Simulation summary

| Compound | Case | Method | Remark | Base-10 logarithm of the per-site net rate in s⁻¹ at 250 °C, assuming no competing reactions | Base-10 logarithm of the per-site net rate in s⁻¹ at 400 °C, assuming no competing reactions | Base-10 logarithm of the per-site net rate in s⁻¹ at 550 °C, assuming no competing reactions |
|---|---|---|---|---|---|---|
| bare (100) face of TiN | reaction MoO2Cl2 → MoO2Cl* + Cl* at a full inhibitor layer of hexanethiol (bound by HexSH → C6H13S* + ½ H2; 5.6 per nm²), lateral cell area 1.78 nm², under 10 Pa of gas | transition-state theory on r²SCAN+rVV10 | not checked against measurements; from a constrained structure, not a true saddle; its electronic state is in doubt; other bonds change too; the inhibitors move aside, over an unknown barrier; the top may be a constrained point on the way into the layer; with estimated vibrations | -18.6 | -14.6 | -11.9 |